First-principles data

Within optB88-vdW//rev-vdW-DF2, an adlayer of NH3 on Co/Si-terminated CoSi2(110) (1.21 nm² cell) (remark: not checked against measurements; at best metastable in rev-vdW-DF2; the program warned about an electronic state) is found to have a mean adsorption energy per adsorbate (negative if bound) (6.6 per nm²) of -0.41 eV.
Within r2SCAN+rVV10//rev-vdW-DF2, an adlayer of NO on N-terminated ε-TaN(10-11) (1.12 nm² cell) (remark: not checked against measurements; the surface itself rearranges; at best metastable in rev-vdW-DF2; may be too high, as it was run without spin) is found to have a mean adsorption energy per adsorbate (negative if bound) (6.3 per nm²) of -3.15 eV.
an adlayer of PhEt on Ru(10-15) (1.35 nm² cell, PhEt: ethylbenzene) was studied in optB88-vdW//rev-vdW-DF2 (remark: not checked against measurements), where its mean adsorption energy per adsorbate (negative if bound) (0.7 per nm²) equals -2.55 eV, its mean adsorption energy per adsorbate (negative if bound) (1.5 per nm²) equals -2.48 eV, its mean adsorption energy per adsorbate (negative if bound) (2.2 per nm²) equals -2.17 eV and its mean adsorption energy per adsorbate (negative if bound) (3.0 per nm²) equals -1.95 eV.
C₆H₆-covered Si-terminated C54-TiSi₂(111) (surface cell area 1.82 nm²) was studied in rev-vdW-DF2 (remark: not checked against measurements; at best metastable in rev-vdW-DF2; a forced packing, past saturation; lies above a mixture of thinner and denser layers in rev-vdW-DF2), where its mean adsorption energy per adsorbate (negative if bound) (3.9 per nm²) equals 0.82 eV.
NO adsorbed on Al/Ni-terminated NiAl(110) (surface cell area 0.94 nm²) was studied in RPBE//rev-vdW-DF2 (remark: not checked against measurements), where its mean adsorption energy per adsorbate (negative if bound) (1.1 per nm²) equals -1.06 eV, its mean adsorption energy per adsorbate (negative if bound) (2.1 per nm²) equals -1.00 eV, its mean adsorption energy per adsorbate (negative if bound) (4.3 per nm²) equals -0.87 eV, its mean adsorption energy per adsorbate (negative if bound) (5.3 per nm²) equals -0.84 eV, its mean adsorption energy per adsorbate (negative if bound) (13.8 per nm²) equals -0.65 eV and its mean adsorption energy per adsorbate (negative if bound) (14.9 per nm²) equals -0.56 eV.
Within r2SCAN+rVV10//rev-vdW-DF2, an adlayer of CO on Mo(110) (1.12 nm² cell) (remark: a forced packing, past saturation) is found to have a mean adsorption energy per adsorbate (negative if bound) (17.8 per nm²) of -1.12 eV.
N(CH₃)₃-covered Rh(111) (surface cell area 1.01 nm²) was studied in RPBE//rev-vdW-DF2, where its mean adsorption energy per adsorbate (negative if bound) (1.0 per nm²) equals -0.10 eV, its mean adsorption energy per adsorbate (negative if bound) (2.0 per nm²) equals 0.13 eV and its mean adsorption energy per adsorbate (negative if bound) (3.0 per nm²) equals 0.35 eV.
Within rev-vdW-DF2, CH₃-covered Ir(111) (surface cell area 1.03 nm²) is found to have a mean adsorption energy per adsorbate (negative if bound) (1.0 per nm²) of -2.22 eV, a mean adsorption energy per adsorbate (negative if bound) (3.9 per nm²) of -2.21 eV, a mean adsorption energy per adsorbate (negative if bound) (5.8 per nm²) of -2.18 eV, a mean adsorption energy per adsorbate (negative if bound) (7.8 per nm²) of -2.13 eV, a mean adsorption energy per adsorbate (negative if bound) (8.7 per nm²) of -2.03 eV and a mean adsorption energy per adsorbate (negative if bound) (9.7 per nm²) of -1.92 eV.
an adsorbed PF₃ layer on Si-terminated h-MoSi₂(101̄1) (surface cell area 1.07 nm²) was studied in optB88-vdW//rev-vdW-DF2 (remark: not checked against measurements), where its mean adsorption energy per adsorbate (negative if bound) (0.9 per nm²) equals -1.04 eV, its mean adsorption energy per adsorbate (negative if bound) (1.9 per nm²) equals -0.98 eV and its mean adsorption energy per adsorbate (negative if bound) (2.8 per nm²) equals -0.86 eV.